Computed values

hydrogen ingress at the stepped (10-15) face of ruthenium, adsorbed hydrogen at 9.9 atoms per nm² (10 per cell), only the most loosely bound atom below the surface, moving from its most favorable site at most 2.15 Å deep to the most favorable one between 2.15 and 4.3 Å deep by r2SCAN+rVV10 on rescaled rev-vdW-DF2 geometries (remark: not checked against measurements) => effective barrier for the overall process, ZPE not included 0.69 eV